First-principles data

Calculations on Nb2VSi2 (P4/mbm) with BEEF-vdW (remark: doubtful: it includes the strain energy of another functional's geometry) yield a formation energy per atom of -0.61 eV atom⁻¹.
Calculations on In2TlAu3Ba (Pm) with r²SCAN+D3(BJ)-ATM yield a formation energy per atom of -0.51 eV atom⁻¹.
Calculations on TiZr2Hf3Ge3 (Amm2) with r2SCAN yield a formation energy per atom of -0.70 eV atom⁻¹.
With MACE-MPA-0 (machine-learned potential), we obtain for CoRh3Ru3 (R3m) a formation energy per atom of 0.08 eV atom⁻¹.
Calculations on Ir3HfCa2 (P63/mmc) with vdW-DF-C09 (remark: doubtful: it includes the strain energy of another functional's geometry) yield a formation energy per atom of -0.62 eV atom⁻¹.
With r²SCAN+SOC, we obtain for MoHfSb4 (Cm) (remark: doubtful: it includes the strain energy of another functional's geometry) a formation energy per atom of -0.24 eV atom⁻¹.
With PBEsol, we obtain for ordered Ba0.5Sr0.5TlI3 (R3) a formation energy per atom of -1.44 eV atom⁻¹.
With PBEsol, we obtain for Au2Y3Ge4 (C2/m) a formation energy per atom of -0.82 eV atom⁻¹.
Calculations on ordered Cu2HgSi0.5Ge0.5S2Se2 (P1) with PBEsol+D3(BJ) (remark: doubtful: it includes the strain energy of another functional's geometry) yield a formation energy per atom of -0.30 eV atom⁻¹.
Calculations on AgCu2Al (P4mm) with LDA (remark: doubtful: it includes the strain energy of another functional's geometry) yield a formation energy per atom of -0.09 eV atom⁻¹.
Calculations on Ga2CoTi (Cmcm) with MACE-MPA-0 (machine-learned potential) yield a formation energy per atom of -0.42 eV atom⁻¹.
With PBEsol, we obtain for ordered PtTe0.75Se1.25 (Pm) a formation energy per atom of -0.35 eV atom⁻¹.
With SCAN+rVV10, we obtain for Mg5SrSe5S (Cm) (remark: doubtful: it includes the strain energy of another functional's geometry) a formation energy per atom of -1.58 eV atom⁻¹.
Calculations on VNb3B4 (Cm) with AM05 (remark: doubtful: it includes the strain energy of another functional's geometry) yield a formation energy per atom of -0.84 eV atom⁻¹.
With r2SCAN, we obtain for Ni6SnMn (Fm-3m) a formation energy per atom of -0.14 eV atom⁻¹.
Calculations on Ga2MgSe3Te (C2) with PET-OMat-S (machine-learned potential) yield a formation energy per atom of -0.70 eV atom⁻¹.
Calculations on Rh3Ti2Y (P4/mmm) with r²SCAN+SOC (remark: doubtful: it includes the strain energy of another functional's geometry) yield a formation energy per atom of -0.83 eV atom⁻¹.
With PET-MAD-S 1.6 (machine-learned potential), we obtain for TiZrLaBaN5 (I4/mmm) a formation energy per atom of -1.37 eV atom⁻¹.
Calculations on YbCd2 (P63/mmc) with HSE06 (remark: doubtful: it includes the strain energy of another functional's geometry) yield a formation energy per atom of -0.31 eV atom⁻¹.
Calculations on Pd2Ge2SeS (P21) with r2SCAN yield a formation energy per atom of -0.47 eV atom⁻¹.
Calculations on Np4S3O (Pm-3m) with r2SCAN yield a formation energy per atom of -2.00 eV atom⁻¹.
Calculations on MgPd2Zn (P4/mmm) with PET-OMAD-S (machine-learned potential) yield a formation energy per atom of -0.64 eV atom⁻¹.
Calculations on Al5Ru6Ti (Cmmm) with PET-MAD-S 1.6 (machine-learned potential) yield a formation energy per atom of -0.75 eV atom⁻¹.
Calculations on Pd4Ti (I4/m) with mBEEF (remark: doubtful: it includes the strain energy of another functional's geometry) yield a formation energy per atom of -0.53 eV atom⁻¹.
With TM, we obtain for α-PbO2 (Pbcn) a formation energy per atom of -0.97 eV atom⁻¹. When PbO2 (Pbcn) is measured, the formation enthalpy is -63.2 kcal/mol (α, 298 K).
With PET-OMat-S (machine-learned potential), we obtain for Co2Ni3Si10 (Immm) a formation energy per atom of -0.42 eV atom⁻¹.
With r2SCAN, we obtain for Pt2YBaP2 (P-3m1) a formation energy per atom of -1.38 eV atom⁻¹.
Calculations on CoAgRb2Cl6 (P-3m1) with r2SCAN yield a formation energy per atom of -1.38 eV atom⁻¹.
Calculations on PtTbP (P-6m2) with PET-OMat-S (machine-learned potential) yield a formation energy per atom of -1.37 eV atom⁻¹.
With LDA, we obtain for Pt3NiS8 (R-3m) (remark: doubtful: it includes the strain energy of another functional's geometry) a formation energy per atom of -0.52 eV atom⁻¹.
Calculations on Y2Cu2Te (P-6m2) with HSE06 yield a formation energy per atom of -0.78 eV atom⁻¹.
With HSE06, we obtain for MoTi4 (I4/m) (remark: doubtful: it includes the strain energy of another functional's geometry) a formation energy per atom of 0.00 eV atom⁻¹.